[harmonic transition-state theory on optB88-vdW//rev-vdW-DF2] cleavage of adsorbed CH3C(CH2)CH2 into a surface-bound trimethylenemethane ligand and one hydrogen adatom on Ru(10-15), tmm: trimethylenemethane (remark: the same calculation in rev-vdW-DF2 missed its lab check on barriers): log10 of the forward rate constant in s⁻¹ (200 °C) = 8.0, log10 of the forward rate constant in s⁻¹ (300 °C) = 8.8, log10 of the forward rate constant in s⁻¹ (400 °C) = 9.4, log10 of the backward rate constant in s⁻¹ (300 °C, per site at unit coverages) = 6.4
[harmonic transition-state theory on RPBE//rev-vdW-DF2] Langmuir–Hinshelwood step MoF5* + AlH2* → MoF4* + AlH2F* on Mo(110): log10 of the forward rate constant in s⁻¹ (200 °C, per site at unit coverages) = 3.6, log10 of the forward rate constant in s⁻¹ (300 °C, per site at unit coverages) = 4.9, log10 of the forward rate constant in s⁻¹ (400 °C, per site at unit coverages) = 5.9, log10 of the backward rate constant in s⁻¹ (300 °C, per site at unit coverages) = -7.1